Computed values

Calculations on a sheet of CrSeI in P21/m (2 layers) with TM (remark: doubtful) yield a direction-averaged hole mass m$_h$ (harmonic mean) of 2.140 m0. With PBEsol+D3, we obtain for ordered CdSe$_{0.2}$Te$_{0.8}$ in I$\bar{4}$m2 a direction-averaged hole mass m$_h$ (harmonic mean) of 0.144 m0. With r2SCAN meta-GGA, we obtain for SnAg$_2$MgSe$_4$ in I$\bar{4}$2m a direction-averaged hole mass m$_h$ (harmonic mean) of 0.232 m0. Calculations on ordered LiAl$_{0.5}$Ga$_{0.5}$TeSe in P1 with MS1 yield a direction-averaged hole mass m$_h$ (harmonic mean) of 0.461 m0.